Simulation summary

Within DFT-PBEsol, BeMg3Te4 (space group #8) is found to have an E_f of -0.66 eV per atom.
Ba3Mn2S6 (space group I4/mmm) was studied in DFT-HSE06, where its E_f equals -1.63 eV per atom.
HfSnS2Te2 (space group P-3m1) was studied in r2SCAN+rVV10, where its E_f equals -0.75 eV per atom.
Within PBEsol+D3(BJ), MgZn5Se6 (space group #25) (remark: doubtful: it includes the strain energy of another functional's geometry) is found to have an E_f of -0.68 eV per atom.
Ag2HgSnSe2Te2 (space group #42) was studied in vdW-DF3-opt1, where its E_f equals -0.11 eV per atom.
RaMgAsH (space group #156) was studied in DFT-HSE06, where its E_f equals -0.85 eV per atom.
BaGeSi (space group P-6m2) was studied in DFT-r2SCAN, where its E_f equals -0.44 eV per atom.
Within DFT-r2SCAN, B2NP (space group #160) is found to have an E_f of -0.37 eV per atom.